First-principles data

tetragonal Hf₂RuPd (P4/mmm, no. 123) was studied in PBEsol, where its density of states N(E) averaged over approximately E_F ± 0.2 eV equals 0.713 states/eV per atom, its average Fermi velocity equals 4.698 10⁵ m/s, its Hill shear modulus equals 57.09 GPa, its polycrystalline Young's modulus (Hill) equals 155.4 GPa, its C11 equals 270.2 GPa and its C12 equals 137.1 GPa.
hexagonal WTaS₂Se₂ (P-6m2, no. 187) was studied in rVV10, where its density of states N(E) averaged over approximately E_F ± 0.2 eV equals 0.453 states/eV per atom, its Hill shear modulus equals 29.07 GPa, its polycrystalline Young's modulus (Hill) equals 73.83 GPa, its C11 equals 175.8 GPa, its C12 equals 55.35 GPa and its C13 equals 11.32 GPa.
orthorhombic Ti₂RuAl₅ (Cmmm, no. 65) was studied in rev-vdW-DF2, where its density of states N(E) averaged over approximately E_F ± 0.2 eV equals 0.643 states/eV per atom.
tetragonal SrZrPt₂ (P4/mmm, no. 123) was studied in PBEsol, where its density of states N(E) averaged over approximately E_F ± 0.2 eV equals 0.549 states/eV per atom, its average Fermi velocity equals 4.771 10⁵ m/s, its Hill shear modulus equals 38.13 GPa, its polycrystalline Young's modulus (Hill) equals 101.2 GPa, its C11 equals 151.2 GPa and its C12 equals 86.45 GPa.